Calculations on Bi2PtO2Br4 in No. 11 with HSE06 yield a calculated least direct gap of 2.16 eV.

Calculations on CsBa2TaW2O8N2 in No. 123 with PBE yield a calculated least direct gap of 1.49 eV.

With HSE06, we obtain for Mg3In2Si3O12 in No. 230 a calculated least direct gap of 5.35 eV, a density of 4.51 g/cm³ and an energy above competing phases of 117 meV/atom.

With PBE0, we obtain for KPbF3 in R3c a calculated least direct gap of 6.44 eV, a density of 4.97 g/cm³ and an energy above competing phases of -5 meV/atom.